Calculated properties

antipolar orthorhombic (Pbca) ZrO2 with Ge on 6.25% of the cation sites, clamped to the polar phase's (001) plane at +1% biaxial strain, in its own lowest orientation, one quasi-random Zr30Ge2O64 cell / LDA (remark: not checked against measurements) / ΔE relative to the polar Pca2_1 film: 15.4 meV per formula unit
wurtzite Al0.75Sc0.25N co-doped with Mg (2.08% of cation sites) and Si (2.08% of cation sites), stress-free, one quasi-random Al34Sc12SiMgN48 cell / r2SCAN+rVV10 / crystal density: 3.359 g/cm3 / effective polar phonon frequency perpendicular to c: 625 cm⁻¹ / effective polar phonon frequency along c: 520 cm⁻¹
gaseous GeHCl, name: chlorogermylene / ωB97M-V//ωB97X-D3(BJ) (remark: not checked against measurements) / IE_ad: 9.36 eV / VEA: 1.06 eV / adiabatic electron affinity: 1.25 eV / anion vertical electron detachment energy (VEDE): 1.37 eV
amorphous HfO2 with 6.7 OH per 100 Å² of surface, inhibitor layer of benzenethiol (bound by PhSH + OH* → C6H5S* + H2O), 1.19 nm² cell / rev-vdW-DF2//r2SCAN+rVV10 (remark: r2SCAN+rVV10 missed its lab check on layers' densities and losses; one patch of a glass that a learned potential made; the full layer is unfavourable at 200 °C and 100 Pa) / differential reaction energy per molecule between coverages of 3.3 and 4.2 nm⁻²: 0.37 eV / differential reaction energy per molecule between coverages of 4.2 and 5 nm⁻²: 1.41 eV
an interstitial N2 molecule in amorphous In-Ga-Zn oxide (In:Ga:Zn = 3:1:1), at a site beside a void where it rests at charge 0 as an N2 molecule, with N bonded to In at 2.62 Å, and N bonded to no metal, Fermi level at the conduction band minimum, against N2 gas / r²SCAN (remark: a learned potential made the glass; not checked against measurements; without dispersion; one site in one model) / ΔE_f (charge 0): 1.02 eV
wurtzite GaN doped with 41.7% Sc on the cation sites, (0001) film at +1% biaxial strain, one quasi-random Ga28Sc20N48 cell, single domain / r2SCAN+rVV10 (remark: not checked against measurements) / e33: 2.43 C/m2 / e31: -0.55 C/m2 / e15: -0.18 C/m2 / thin-film piezoelectric stress constant e31,f (clamped): -2.31 C/m2
adsorbate-free Cu (111) facet, Mo atom (in ClMoO2; bonded to 2 O and Cl, and to Cu of the surface) of the adsorbed product of the step MoO2Cl2 → MoO2Cl* + Cl*, coverage 1.14 per nm² / PBEsol ΔSCF on r2SCAN+rVV10 geometries (remark: its lab check passed, but had no case like this; its calibration, in a metal, may not carry over; the product may have lower forms; less sure for a transition metal in a compound) / BE(Mo 3d5/2) relative to the Fermi edge with single-line experimental calibration: 229.37 eV
the reaction SiClN(CH3)2* → SiN(CH3)2* + Cl* on Si-terminated MnP-type RhSi(011) (axes b < a < c) / harmonic transition-state theory on RPBE//rev-vdW-DF2 (remark: no saddle, as the path falls straight to the products) / lg(k_fwd/s⁻¹) at 200 °C: 10.4 / lg(k_fwd/s⁻¹) at 300 °C: 11.1 / lg(k_fwd/s⁻¹) at 400 °C: 11.5 / log₁₀(k_−1/s⁻¹), reverse step, per site with θ = 1 for each reacting adsorbate, T = 300 °C: 13.1
surface reaction CH3CHC(ads) → CH2CHC(ads) + H(ads) on C49-TiSi2(021) with Si termination (lattice parameters a < c < b) / r2SCAN+rVV10//rev-vdW-DF2 (remark: the same calculation in rev-vdW-DF2 missed its lab check) / intrinsic activation energy of the surface step, from the adsorbed reactant: 0.93 eV
aqueous hydrolysis of the Si-N bond of Si(NH2)3-N(SiH3)2 (Si3N4 cluster model) assisted by ethylenediamine (EDA), 3 further explicit waters, etchant at 1 mol/L, a second alternative to the lowest path found, associative path / ωB97M-V/C-PCM//B3LYP-D4 (remark: this method missed its lab check; ωB97M-V's Si-N barriers are far below those from measured etch rates) / Δ‡G at 25 °C (greatest increase from the reactants or any preceding local minimum): 98.5 kJ mol⁻¹
amorphous InGaZnO4 (a-InGaZnO4), O atom (bonded to 2 In and 1 Zn; 3.52 Å from the defect) at an O vacancy holding one H (charge -1; as H on metal; the missing O was bonded to 3 In and 1 Zn; nearest metals Zn at 1.5 Å, Zn at 1.7 Å, Zn at 1.8 Å, Zn at 2.4 Å and Zn at 3.2 Å) / LAK on r2SCAN geometries (remark: such values missed their lab check; a learned potential made the glass; metals trap two of the electrons, and in HSE06 such forms are almost never as stable as charge +1; includes a lasting rearrangement of the glass) / ¹⁷O NMR quadrupolar coupling parameter C_Q: 4.39 MHz
Zr adatom on suspended graphene with a 5-7 tilt grain boundary (misorientation angle 21.8°) / r2SCAN+rVV10 (remark: not checked against measurements) / E_b for penetration through the sheet, from the landing site: 5.24 eV
rutile titanium dioxide (#136), nickel at an interstitial site (Ni_{i}) / r2SCAN with HSE06 band edges (remark: a lower state may be missing; such peaks were too low in GaN) / emission peak energy for radiative electron capture in charge state +3: 1.02 eV
gaseous SiHCl2I, name: dichloroiodosilane / r2SCAN-D4//ωB97X-D3(BJ) (remark: this method's mean absolute error is over its lab check's limit) / vertical ionization energy: 9.86 eV
restructured amorphous Si3N4 surface bearing NH2 and NH following uptake of 5.2 HF per nm², 1.16 nm² cell / r2SCAN+rVV10 (remark: a rebuilt layer, which a real surface needn't reach; from a provisional projection; one patch of a glass that a learned potential made) / bond-averaged ICOHP before surface treatment for the retained back bonds to nitrogen of a raised surface silicon atom binding 1 added F: -7.85 eV / ICOHP_avg of retained Si–N back bonds following the modification step (lifted surface Si coordinated by 1 introduced F): -8.52 eV
electron-impact dissociative attachment of CH2Cl2 gas forming CH2Cl and Cl⁻ / PBE0-D3(BJ)//ωB97X-D3(BJ) (remark: not checked against measurements) / thermochemical threshold at 0 K: -0.22 eV